DFT results

We ran optB88-vdW on Cu2GeS3 (Imm2) and found that its density of states within about 0.4 eV of the Fermi level is 0.145 states/eV per atom.
We ran HSE06 on Sc5S6 (C2/m) and found that its density of states within about 0.4 eV of the Fermi level is 0.320 states/eV per atom.
When Pb4Li4YGdCa2 (C2/m, monoclinic) is calculated with HSE12s, the density of states within about 0.4 eV of the Fermi level is 0.340 states/eV per atom, the spin polarisation near the Fermi level is -3.45 % and the largest spin moment on one atom is 7.197 μB.
We ran r2SCAN on the neutral C vacancy (V_C) in magnesium cobalt gallium carbide (MgCo6GaC2) (Fm-3m, cubic) (40 atoms per supercell) and found that its density of states within about 0.4 eV of the Fermi level is 0.609 states/eV per atom, its spin polarisation near the Fermi level is -21.79 %, its net spin moment of the cell is 25.09 μB and its largest spin moment on one atom is 1.607 μB.
When Ga substituting for B in Ni3Zn2B (C2/m) (1 in 6) is calculated with HISS, the density of states within about 0.4 eV of the Fermi level is 0.267 states/eV per atom.
We ran LDA on the Rh-Sn compound Rh7Sn (Fm-3m, cubic) and found that its density of states within about 0.4 eV of the Fermi level is 1.129 states/eV per atom.
We ran r2SCAN-L on the neutral Sc vacancy (V_Sc) (16-fold site) in Sc-Cu-Al compound Sc3Cu2Al7 (C2/m, monoclinic) (36 atoms per supercell) and found that its density of states within about 0.4 eV of the Fermi level is 0.413 states/eV per atom.
When Ag substituting for Au in Sc2AuAl3 (R-3m) (1 in 8) is calculated with HSE06, the density of states within about 0.4 eV of the Fermi level is 0.547 states/eV per atom.
When Pb substituting for Fe in B2 CoFe (Pm-3m) (1 in 16) is calculated with LDA, the density of states within about 0.4 eV of the Fermi level is 1.049 states/eV per atom, the spin polarisation near the Fermi level is -65.30 %, the net spin moment of the cell is 65.53 μB and the largest spin moment on one atom is 2.596 μB.
When neutral interstitial H (H_i) in magnesium iridium phosphide (MgIrP) (Pnma, orthorhombic) (24 atoms per supercell) is calculated with r2SCAN+SOC, the density of states within about 0.4 eV of the Fermi level is 0.313 states/eV per atom.
When a W substitutional on Mo (W_Mo) (site 3 of 3) in niobium molybdenum germanide (Nb6Mo5Ge) (C2/m, monoclinic) (sublattice concentration 1/10) is calculated with HSE06, the density of states within about 0.4 eV of the Fermi level is 0.475 states/eV per atom.
We ran r2SCAN-L on Sc substituting for Ir in B2 IrAl (Pm-3m) (1 in 16) and found that its density of states within about 0.4 eV of the Fermi level is 0.415 states/eV per atom.